Relaxed structures from a DFT study of the gas-phase ligand exchange Al(C2H5)Cl2 + Zn(C2H5)2 → Al(C2H5)2Cl + Zn(C2H5)Cl

They can include metastable forms and fragments. Learned potentials proposed many of the starting structures.

The products' complex (1 Al, 6 C, 2 Cl, 15 H and 1 Zn atoms, singlet), relaxed in ωB97X-D3(BJ):
25
pbc="F F F"
Al 0.207 -1.088 -1.143
C 0.342 -1.67 -2.994
H -0.205 -2.625 -3.101
H 1.399 -1.918 -3.207
C -0.177 -0.647 -4.016
H -0.087 -1.005 -5.055
H -1.24 -0.409 -3.844
H 0.377 0.304 -3.95
Cl -1.917 -0.33 -0.715
Cl 1.098 1.002 -0.9
Zn -0.771 1.3 0.496
C 0.717 -2.031 0.493
H 0.164 -2.986 0.541
H 1.784 -2.312 0.425
C 0.478 -1.229 1.781
H -0.589 -0.969 1.909
H 1.06 -0.289 1.791
H 0.767 -1.777 2.693
C -1.115 2.528 1.978
H -2.054 2.23 2.473
H -1.3 3.53 1.553
C 0.035 2.586 2.994
H -0.169 3.307 3.805
H 0.984 2.891 2.522
H 0.211 1.607 3.469

The reactants' complex (1 Al, 6 C, 2 Cl, 15 H and 1 Zn atoms, singlet), relaxed in ωB97X-D3(BJ):
25
pbc="F F F"
Al -0.25 -0.925 -1.995
C -1.038 0.779 -2.469
H -1.032 0.817 -3.574
H -2.105 0.792 -2.186
C -0.309 2.005 -1.896
H -0.312 2.005 -0.794
H -0.772 2.95 -2.224
H 0.747 2.03 -2.207
Cl 1.503 -0.924 -0.775
Cl -0.379 -2.568 -3.302
Zn 0.153 -0.456 1.659
C -1.597 -0.489 0.742
H -2.409 -0.427 1.485
H -1.668 0.452 0.17
C -1.864 -1.688 -0.18
H -2.549 -1.483 -1.024
H -2.313 -2.535 0.362
H -0.948 -2.197 -0.568
C 1.715 -0.338 2.826
H 1.383 -0.134 3.86
H 2.185 -1.338 2.861
C 2.756 0.707 2.395
H 3.129 0.516 1.375
H 3.636 0.721 3.063
H 2.339 1.729 2.396
